Simulation summary

Task: estimate the r2SCAN, harmonic result for Pt₇Ge in Fm-3m, no. 225.
Answer: lowest zone-centre optical mode frequency calculated with r2SCAN (negative if imaginary) -26 cm⁻¹, highest Γ-point phonon frequency without LO-TO splitting (r2SCAN) 199 cm⁻¹, minimum r2SCAN phonon frequency at cell-doubling zone-boundary points (negative if imaginary) 11 cm⁻¹, frequency of the leading phonon instability in r²SCAN (negative, 0 if no mode is unstable) -26 cm⁻¹ and highest r2SCAN phonon frequency 199 cm⁻¹

Task: estimate the r2SCAN, harmonic result for MnCo₂Ga₄ in R-3m, no. 166.
Answer: lowest zone-centre optical mode frequency calculated with r2SCAN (negative if imaginary) 110 cm⁻¹, highest Γ-point phonon frequency without LO-TO splitting (r2SCAN) 274 cm⁻¹, minimum r2SCAN phonon frequency at cell-doubling zone-boundary points (negative if imaginary) 64 cm⁻¹, frequency of the leading phonon instability in r²SCAN (negative, 0 if no mode is unstable) 0 cm⁻¹, highest r2SCAN phonon frequency 293 cm⁻¹ and average phonon frequency ⟨ω⟩ calculated with r2SCAN 181 cm⁻¹

Task: estimate the r2SCAN, harmonic result for Ti₂Pd₃ in Cmcm, no. 63.
Answer: lowest zone-centre optical mode frequency calculated with r2SCAN (negative if imaginary) 70 cm⁻¹, highest Γ-point phonon frequency without LO-TO splitting (r2SCAN) 269 cm⁻¹, minimum r2SCAN phonon frequency at cell-doubling zone-boundary points (negative if imaginary) 37 cm⁻¹, frequency of the leading phonon instability in r²SCAN (negative, 0 if no mode is unstable) 0 cm⁻¹, highest r2SCAN phonon frequency 285 cm⁻¹ and average phonon frequency ⟨ω⟩ calculated with r2SCAN 154 cm⁻¹

Task: estimate the r2SCAN, harmonic result for SrTiTeO6 in P-31c.
Answer: lowest zone-centre optical mode frequency calculated with r2SCAN (negative if imaginary) 69 cm⁻¹, highest Γ-point phonon frequency without LO-TO splitting (r2SCAN) 712 cm⁻¹, minimum r2SCAN phonon frequency at cell-doubling zone-boundary points (negative if imaginary) 44 cm⁻¹, frequency of the leading phonon instability in r²SCAN (negative, 0 if no mode is unstable) 0 cm⁻¹, highest r2SCAN phonon frequency 736 cm⁻¹ and average phonon frequency ⟨ω⟩ calculated with r2SCAN 380 cm⁻¹

Q: What does r2SCAN, harmonic give for A15 niobium?
A: The lowest zone-centre optical mode frequency calculated with r2SCAN (negative if imaginary) is 55 cm⁻¹, the highest Γ-point phonon frequency without LO-TO splitting (r2SCAN) is 228 cm⁻¹, the minimum r2SCAN phonon frequency at cell-doubling zone-boundary points (negative if imaginary) is -86 cm⁻¹, the frequency of the leading phonon instability in r²SCAN (negative, 0 if no mode is unstable) is -86 cm⁻¹ and the highest r2SCAN phonon frequency is 236 cm⁻¹.

Q: What does r2SCAN, harmonic give for Mg₁₆TiAl₁₂ in I-43m, no. 217 (element: Ti)?
A: The lowest zone-centre optical mode frequency calculated with r2SCAN (negative if imaginary) is 93 cm⁻¹, the highest Γ-point phonon frequency without LO-TO splitting (r2SCAN) is 353 cm⁻¹, the minimum r2SCAN phonon frequency at cell-doubling zone-boundary points (negative if imaginary) is 47 cm⁻¹, the frequency of the leading phonon instability in r²SCAN (negative, 0 if no mode is unstable) is 0 cm⁻¹, the highest r2SCAN phonon frequency is 353 cm⁻¹ and the average phonon frequency ⟨ω⟩ calculated with r2SCAN is 204 cm⁻¹.

Task: estimate the r2SCAN, harmonic result for La₂MoN₃ in Immm, no. 71.
Answer: lowest zone-centre optical mode frequency calculated with r2SCAN (negative if imaginary) 105 cm⁻¹, highest Γ-point phonon frequency without LO-TO splitting (r2SCAN) 590 cm⁻¹, minimum r2SCAN phonon frequency at cell-doubling zone-boundary points (negative if imaginary) -53 cm⁻¹, frequency of the leading phonon instability in r²SCAN (negative, 0 if no mode is unstable) -54 cm⁻¹ and highest r2SCAN phonon frequency 732 cm⁻¹

Q: What does r2SCAN, harmonic give for Sc₈C₃N in R-3m, no. 166?
A: The lowest zone-centre optical mode frequency calculated with r2SCAN (negative if imaginary) is 172 cm⁻¹, the highest Γ-point phonon frequency without LO-TO splitting (r2SCAN) is 601 cm⁻¹, the minimum r2SCAN phonon frequency at cell-doubling zone-boundary points (negative if imaginary) is 64 cm⁻¹, the frequency of the leading phonon instability in r²SCAN (negative, 0 if no mode is unstable) is 0 cm⁻¹, the highest r2SCAN phonon frequency is 609 cm⁻¹ and the average phonon frequency ⟨ω⟩ calculated with r2SCAN is 306 cm⁻¹.

Q: What does r2SCAN+rVV10, harmonic give for CaSc2Te4 in P2/m?
A: The lowest zone-centre optical mode frequency calculated with r2SCAN (negative if imaginary) is 60 cm⁻¹, the highest Γ-point phonon frequency without LO-TO splitting (r2SCAN) is 257 cm⁻¹, the minimum r2SCAN phonon frequency at cell-doubling zone-boundary points (negative if imaginary) is 32 cm⁻¹, the frequency of the leading phonon instability in r²SCAN (negative, 0 if no mode is unstable) is 0 cm⁻¹, the highest r2SCAN phonon frequency is 265 cm⁻¹ and the average phonon frequency ⟨ω⟩ calculated with r2SCAN is 132 cm⁻¹.

Task: estimate the r2SCAN, harmonic result for SrPt3Al2 in P6/mmm.
Answer: lowest zone-centre optical mode frequency calculated with r2SCAN (negative if imaginary) 51 cm⁻¹, highest Γ-point phonon frequency without LO-TO splitting (r2SCAN) 374 cm⁻¹, minimum r2SCAN phonon frequency at cell-doubling zone-boundary points (negative if imaginary) -20 cm⁻¹, frequency of the leading phonon instability in r²SCAN (negative, 0 if no mode is unstable) -20 cm⁻¹ and highest r2SCAN phonon frequency 405 cm⁻¹

Task: estimate the r2SCAN+rVV10, harmonic result for MoTeSe in Pnma.
Answer: lowest zone-centre optical mode frequency calculated with r2SCAN (negative if imaginary) 22 cm⁻¹, highest Γ-point phonon frequency without LO-TO splitting (r2SCAN) 325 cm⁻¹, minimum r2SCAN phonon frequency at cell-doubling zone-boundary points (negative if imaginary) 15 cm⁻¹, frequency of the leading phonon instability in r²SCAN (negative, 0 if no mode is unstable) 0 cm⁻¹, highest r2SCAN phonon frequency 325 cm⁻¹ and average phonon frequency ⟨ω⟩ calculated with r2SCAN 180 cm⁻¹

Q: What does r2SCAN, harmonic give for Ti₃VC₄ in Cmmm, no. 65?
A: The lowest zone-centre optical mode frequency calculated with r2SCAN (negative if imaginary) is 197 cm⁻¹, the highest Γ-point phonon frequency without LO-TO splitting (r2SCAN) is 766 cm⁻¹, the minimum r2SCAN phonon frequency at cell-doubling zone-boundary points (negative if imaginary) is 121 cm⁻¹, the frequency of the leading phonon instability in r²SCAN (negative, 0 if no mode is unstable) is 0 cm⁻¹, the highest r2SCAN phonon frequency is 766 cm⁻¹ and the average phonon frequency ⟨ω⟩ calculated with r2SCAN is 443 cm⁻¹.

Q: What does r2SCAN, harmonic give for Zr₂Se₃ in C2/m, no. 12?
A: The lowest zone-centre optical mode frequency calculated with r2SCAN (negative if imaginary) is 61 cm⁻¹, the highest Γ-point phonon frequency without LO-TO splitting (r2SCAN) is 259 cm⁻¹, the minimum r2SCAN phonon frequency at cell-doubling zone-boundary points (negative if imaginary) is -68 cm⁻¹, the frequency of the leading phonon instability in r²SCAN (negative, 0 if no mode is unstable) is -68 cm⁻¹ and the highest r2SCAN phonon frequency is 259 cm⁻¹.

Q: What does r2SCAN+rVV10, harmonic give for Ag₂HgSiSe₄ in I-42m, no. 121?
A: The lowest zone-centre optical mode frequency calculated with r2SCAN (negative if imaginary) is 8 cm⁻¹, the highest Γ-point phonon frequency without LO-TO splitting (r2SCAN) is 411 cm⁻¹, the minimum r2SCAN phonon frequency at cell-doubling zone-boundary points (negative if imaginary) is -13 cm⁻¹, the frequency of the leading phonon instability in r²SCAN (negative, 0 if no mode is unstable) is -13 cm⁻¹ and the highest r2SCAN phonon frequency is 425 cm⁻¹.

Task: estimate the r2SCAN, harmonic result for SnSiO₃ in P2/c, no. 13.
Answer: lowest zone-centre optical mode frequency calculated with r2SCAN (negative if imaginary) 34 cm⁻¹, highest Γ-point phonon frequency without LO-TO splitting (r2SCAN) 1149 cm⁻¹, minimum r2SCAN phonon frequency at cell-doubling zone-boundary points (negative if imaginary) 25 cm⁻¹, frequency of the leading phonon instability in r²SCAN (negative, 0 if no mode is unstable) 0 cm⁻¹, highest r2SCAN phonon frequency 1162 cm⁻¹ and average phonon frequency ⟨ω⟩ calculated with r2SCAN 430 cm⁻¹

Q: What does r2SCAN, harmonic give for La₃AgGeS₇ in P6₃, no. 173 (element: Ag)?
A: The lowest zone-centre optical mode frequency calculated with r2SCAN (negative if imaginary) is 35 cm⁻¹, the highest Γ-point phonon frequency without LO-TO splitting (r2SCAN) is 419 cm⁻¹, the minimum r2SCAN phonon frequency at cell-doubling zone-boundary points (negative if imaginary) is 30 cm⁻¹, the frequency of the leading phonon instability in r²SCAN (negative, 0 if no mode is unstable) is 0 cm⁻¹, the highest r2SCAN phonon frequency is 430 cm⁻¹ and the average phonon frequency ⟨ω⟩ calculated with r2SCAN is 187 cm⁻¹.

Q: What does r2SCAN, harmonic give for Zn₈Ga₁₅SbO₃₂ in R-3m, no. 166?
A: The lowest zone-centre optical mode frequency calculated with r2SCAN (negative if imaginary) is 47 cm⁻¹, the highest Γ-point phonon frequency without LO-TO splitting (r2SCAN) is 695 cm⁻¹, the minimum r2SCAN phonon frequency at cell-doubling zone-boundary points (negative if imaginary) is -25 cm⁻¹, the frequency of the leading phonon instability in r²SCAN (negative, 0 if no mode is unstable) is -25 cm⁻¹ and the highest r2SCAN phonon frequency is 695 cm⁻¹.

Task: estimate the r2SCAN, harmonic result for La₅RhGa₂ in Pbam, no. 55.
Answer: lowest zone-centre optical mode frequency calculated with r2SCAN (negative if imaginary) 24 cm⁻¹, highest Γ-point phonon frequency without LO-TO splitting (r2SCAN) 133 cm⁻¹, minimum r2SCAN phonon frequency at cell-doubling zone-boundary points (negative if imaginary) -5 cm⁻¹ and highest r2SCAN phonon frequency 136 cm⁻¹

Task: estimate the r2SCAN+rVV10, harmonic result for nitronium hexafluoroarsenate in C2/m, no. 12.
Answer: lowest zone-centre optical mode frequency calculated with r2SCAN (negative if imaginary) -10 cm⁻¹, highest Γ-point phonon frequency without LO-TO splitting (r2SCAN) 2446 cm⁻¹, minimum r2SCAN phonon frequency at cell-doubling zone-boundary points (negative if imaginary) -19 cm⁻¹ and highest r2SCAN phonon frequency 2465 cm⁻¹

Q: What does r2SCAN, harmonic give for Zr₄TiN₅ in I4/m, no. 87?
A: The lowest zone-centre optical mode frequency calculated with r2SCAN (negative if imaginary) is 141 cm⁻¹, the highest Γ-point phonon frequency without LO-TO splitting (r2SCAN) is 532 cm⁻¹, the minimum r2SCAN phonon frequency at cell-doubling zone-boundary points (negative if imaginary) is 78 cm⁻¹, the frequency of the leading phonon instability in r²SCAN (negative, 0 if no mode is unstable) is 0 cm⁻¹, the highest r2SCAN phonon frequency is 546 cm⁻¹ and the average phonon frequency ⟨ω⟩ calculated with r2SCAN is 335 cm⁻¹.

Task: estimate the r2SCAN, harmonic result for Ba₂Ta₂O₇ in Cmcm, no. 63.
Answer: lowest zone-centre optical mode frequency calculated with r2SCAN (negative if imaginary) 20 cm⁻¹, highest Γ-point phonon frequency without LO-TO splitting (r2SCAN) 866 cm⁻¹, minimum r2SCAN phonon frequency at cell-doubling zone-boundary points (negative if imaginary) 17 cm⁻¹, frequency of the leading phonon instability in r²SCAN (negative, 0 if no mode is unstable) 0 cm⁻¹, highest r2SCAN phonon frequency 873 cm⁻¹ and average phonon frequency ⟨ω⟩ calculated with r2SCAN 319 cm⁻¹

Task: estimate the r2SCAN+rVV10, harmonic result for Ag₂HgSnSeS₃ in Cm, no. 8.
Answer: lowest zone-centre optical mode frequency calculated with r2SCAN (negative if imaginary) 14 cm⁻¹, highest Γ-point phonon frequency without LO-TO splitting (r2SCAN) 338 cm⁻¹, minimum r2SCAN phonon frequency at cell-doubling zone-boundary points (negative if imaginary) 12 cm⁻¹, frequency of the leading phonon instability in r²SCAN (negative, 0 if no mode is unstable) 0 cm⁻¹, highest r2SCAN phonon frequency 345 cm⁻¹ and average phonon frequency ⟨ω⟩ calculated with r2SCAN 150 cm⁻¹

Task: estimate the r2SCAN, harmonic result for tetragonal double perovskite Sr₂GaSbO₆.
Answer: lowest zone-centre optical mode frequency calculated with r2SCAN (negative if imaginary) 23 cm⁻¹, highest Γ-point phonon frequency without LO-TO splitting (r2SCAN) 784 cm⁻¹, minimum r2SCAN phonon frequency at cell-doubling zone-boundary points (negative if imaginary) 36 cm⁻¹, frequency of the leading phonon instability in r²SCAN (negative, 0 if no mode is unstable) 0 cm⁻¹, highest r2SCAN phonon frequency 786 cm⁻¹ and average phonon frequency ⟨ω⟩ calculated with r2SCAN 320 cm⁻¹

Task: estimate the r2SCAN, harmonic result for BaGaN in P4/nmm, no. 129.
Answer: lowest zone-centre optical mode frequency calculated with r2SCAN (negative if imaginary) -21 cm⁻¹, highest Γ-point phonon frequency without LO-TO splitting (r2SCAN) 680 cm⁻¹, minimum r2SCAN phonon frequency at cell-doubling zone-boundary points (negative if imaginary) -36 cm⁻¹, frequency of the leading phonon instability in r²SCAN (negative, 0 if no mode is unstable) -36 cm⁻¹ and highest r2SCAN phonon frequency 688 cm⁻¹

Q: What does r2SCAN, harmonic give for BaAgHg in P-6m2?
A: The lowest zone-centre optical mode frequency calculated with r2SCAN (negative if imaginary) is 57 cm⁻¹, the highest Γ-point phonon frequency without LO-TO splitting (r2SCAN) is 108 cm⁻¹, the minimum r2SCAN phonon frequency at cell-doubling zone-boundary points (negative if imaginary) is 18 cm⁻¹, the frequency of the leading phonon instability in r²SCAN (negative, 0 if no mode is unstable) is 0 cm⁻¹, the highest r2SCAN phonon frequency is 118 cm⁻¹ and the average phonon frequency ⟨ω⟩ calculated with r2SCAN is 69 cm⁻¹.

Task: estimate the r2SCAN, harmonic result for Sc₂TiN₃ in P-3m1, no. 164.
Answer: lowest zone-centre optical mode frequency calculated with r2SCAN (negative if imaginary) 184 cm⁻¹, highest Γ-point phonon frequency without LO-TO splitting (r2SCAN) 616 cm⁻¹, minimum r2SCAN phonon frequency at cell-doubling zone-boundary points (negative if imaginary) 123 cm⁻¹, frequency of the leading phonon instability in r²SCAN (negative, 0 if no mode is unstable) 0 cm⁻¹, highest r2SCAN phonon frequency 652 cm⁻¹ and average phonon frequency ⟨ω⟩ calculated with r2SCAN 392 cm⁻¹

Q: What does r2SCAN, harmonic give for perovskite calcium tantalum oxynitride?
A: The lowest zone-centre optical mode frequency calculated with r2SCAN (negative if imaginary) is -222 cm⁻¹, the highest Γ-point phonon frequency without LO-TO splitting (r2SCAN) is 934 cm⁻¹, the minimum r2SCAN phonon frequency at cell-doubling zone-boundary points (negative if imaginary) is -130 cm⁻¹, the frequency of the leading phonon instability in r²SCAN (negative, 0 if no mode is unstable) is -222 cm⁻¹ and the highest r2SCAN phonon frequency is 934 cm⁻¹.

Q: What does r2SCAN+rVV10, harmonic give for Hg₄Te₃Se in I-42m, no. 121?
A: The lowest zone-centre optical mode frequency calculated with r2SCAN (negative if imaginary) is 9 cm⁻¹, the highest Γ-point phonon frequency without LO-TO splitting (r2SCAN) is 159 cm⁻¹, the minimum r2SCAN phonon frequency at cell-doubling zone-boundary points (negative if imaginary) is -4 cm⁻¹ and the highest r2SCAN phonon frequency is 162 cm⁻¹.

Q: What does r2SCAN, harmonic give for AlGeO3 in P-31m?
A: The lowest zone-centre optical mode frequency calculated with r2SCAN (negative if imaginary) is 202 cm⁻¹, the highest Γ-point phonon frequency without LO-TO splitting (r2SCAN) is 822 cm⁻¹, the minimum r2SCAN phonon frequency at cell-doubling zone-boundary points (negative if imaginary) is 61 cm⁻¹, the frequency of the leading phonon instability in r²SCAN (negative, 0 if no mode is unstable) is 0 cm⁻¹, the highest r2SCAN phonon frequency is 855 cm⁻¹ and the average phonon frequency ⟨ω⟩ calculated with r2SCAN is 455 cm⁻¹.

Task: estimate the r2SCAN, harmonic result for PmAu5 in F-43m.
Answer: lowest zone-centre optical mode frequency calculated with r2SCAN (negative if imaginary) 24 cm⁻¹, highest Γ-point phonon frequency without LO-TO splitting (r2SCAN) 218 cm⁻¹, minimum r2SCAN phonon frequency at cell-doubling zone-boundary points (negative if imaginary) 18 cm⁻¹, frequency of the leading phonon instability in r²SCAN (negative, 0 if no mode is unstable) 0 cm⁻¹, highest r2SCAN phonon frequency 218 cm⁻¹ and average phonon frequency ⟨ω⟩ calculated with r2SCAN 82 cm⁻¹

Q: What does r2SCAN, harmonic give for Ti₂CuN in P6₃/mmc, no. 194?
A: The lowest zone-centre optical mode frequency calculated with r2SCAN (negative if imaginary) is 46 cm⁻¹, the highest Γ-point phonon frequency without LO-TO splitting (r2SCAN) is 591 cm⁻¹, the minimum r2SCAN phonon frequency at cell-doubling zone-boundary points (negative if imaginary) is 30 cm⁻¹, the frequency of the leading phonon instability in r²SCAN (negative, 0 if no mode is unstable) is 0 cm⁻¹, the highest r2SCAN phonon frequency is 615 cm⁻¹ and the average phonon frequency ⟨ω⟩ calculated with r2SCAN is 301 cm⁻¹.

Task: estimate the r2SCAN, harmonic result for Hf₃AuN in Pm-3m, no. 221.
Answer: lowest zone-centre optical mode frequency calculated with r2SCAN (negative if imaginary) 79 cm⁻¹, highest Γ-point phonon frequency without LO-TO splitting (r2SCAN) 576 cm⁻¹, minimum r2SCAN phonon frequency at cell-doubling zone-boundary points (negative if imaginary) -31 cm⁻¹, frequency of the leading phonon instability in r²SCAN (negative, 0 if no mode is unstable) -31 cm⁻¹ and highest r2SCAN phonon frequency 586 cm⁻¹